First-principles data

When tBuCOOH adsorbed on α-cristobalite SiO2(101) with 4.9 single silanols per nm² (coverage 0.61 per nm², intact) is calculated with r2SCAN+rVV10, the shortest hydrogen bond donated by surface O-H groups, H···O distance is 1.68 Å, the largest change in d(C–O) from the free to the adsorbed molecule is -0.043 Å and the largest change in d(O–H) from the free to the adsorbed molecule is 0.025 Å.